With hybrid DFT (HSE06), we obtain for the (201) facet of F6Ge2Sr (C2/m, #12) (F-terminated, with GeF2 beneath, from the bulk band edges) an ionisation energy of 7.00 eV.
With r2SCAN with HSE06 band edges, we obtain for platinum on the tantalum site in Pt3Se8Ta2 (Pbam, #55) a free-to-bound emission linewidth at 300 K (electron capture in charge state +1) of 0.27 eV.
With DFT (r2SCAN), we obtain for a self-localized hole in N3ScW (P2_1/m, #11) (remark: no self-trapped carrier was found) a self-trapping energy of 0.00 eV.
Calculations on fluorine replacing oxygen in yttrium molybdate (Pba2, #32) (Wyckoff 4c, x = 0.18, y = 0.37, z = 0.64, in the chemical potential limit that most favors the defect) with r2SCAN with HSE06 band edges yield a defect formation energy with E_F halfway between the VBM and CBM of 0.45 eV.